DFT results

Q: What does HSE06 give for LaSrON (P4/mmm)?
A: The calculated direct gap Eg^dir is 1.33 eV, the theoretical density is 5.97 g/cm³ and the energy above the convex hull of competing phases is 44 meV atom⁻¹.

Q: What does HSE06 give for AlKTe2 (I-42d)?
A: The calculated direct gap Eg^dir is 2.97 eV.

Q: What does HSE06 give for Zn3SCl4 (I-4m2)?
A: The calculated direct gap Eg^dir is 4.57 eV.

Task: estimate the HSE06 result for YNaBr4 (P2/c).
Answer: calculated direct gap Eg^dir 5.18 eV

Task: estimate the PBE result for AgLaOTe (P4/nmm).
Answer: calculated direct gap Eg^dir 1.50 eV

Q: What does HSE06 give for RbAc2GaSb2O10 (P4/mmm)?
A: The calculated direct gap Eg^dir is 2.69 eV and the theoretical density is 7.19 g/cm³.

Q: What does HSE06 give for ordered Rb0.25K0.25Na0.5Te (P-6m2)?
A: The calculated direct gap Eg^dir is 0.82 eV.

Task: estimate the HSE06 result for Ba2TeO5 (C2/c).
Answer: calculated direct gap Eg^dir 4.34 eV

Task: estimate the HSE06 result for Ti4Cs4Ge3O16 (R3m).
Answer: calculated direct gap Eg^dir 4.97 eV

Task: estimate the HSE06 result for ScNaO2 (I41/amd).
Answer: calculated direct gap Eg^dir 5.32 eV

Task: estimate the HSE06 result for BaGeF6 (R-3m).
Answer: calculated direct gap Eg^dir 8.56 eV

Task: estimate the HSE06 result for Ca6SiN2Se (P4/mmm).
Answer: calculated direct gap Eg^dir 0.97 eV, theoretical density 2.87 g/cm³ and energy above the convex hull of competing phases 5 meV atom⁻¹